compound & system & functional & remark & result \\
\hline
InGaZnO$_4$ (amorphous, low density, 5.53 g/cm³) & O atom (of a hydroxyl; neighbours In at 2.09 Å (which has 5 O), In at 2.18 Å (5 O); H at 0.968 Å; 0.97 Å from the defect) at interstitial H (charge +1; as a hydroxyl; nearest metals In at 2.5 Å, In at 2.6 Å, Ga at 2.9 Å, In at 3.2 Å and In at 3.5 Å), broadened by 1 eV, energy scale aligned to the experimental peak of ZnO & r2SCAN with half a core hole & such values missed their lab check; a learned potential made the glass & onset of the O K-edge absorption (where the cross-section reaches 0.25 Mb) 533.29 eV; centroid of the O K-edge absorption (over 528 to 548 eV) 539.88 eV; peak energy of the O K-edge absorption (1st of 3 peaks) 536.4 eV; peak energy of the O K-edge absorption (2nd of 3 peaks) 538.8 eV; peak energy of the O K-edge absorption (3rd of 3 peaks) 543.0 eV \\
non-crystalline Ga-Zn oxide of metal composition Ga:Zn = 1:1 & O atom (neighbours Ga at 1.82 Å (which has 4 O), Ga at 1.90 Å (3 O), Zn at 1.96 Å (4 O); 3.5 Å from the defect) at an O vacancy (charge 0; the missing O was bonded to 3 Ga; nearest metals Ga at 1.5 Å, Ga at 1.9 Å, Ga at 2.1 Å, Zn at 3.2 Å and Zn at 3.6 Å), broadened by 1 eV, energy scale aligned to the experimental peak of ZnO & LAK with a full core hole on r2SCAN geometries & such values missed their lab check; a learned potential made the glass; includes a lasting rearrangement of the glass & onset of the O K-edge absorption (where the cross-section reaches 0.25 Mb) 532.26 eV; centroid of the O K-edge absorption (over 528 to 548 eV) 538.63 eV; peak energy of the O K-edge absorption (the only peak) 537.3 eV \\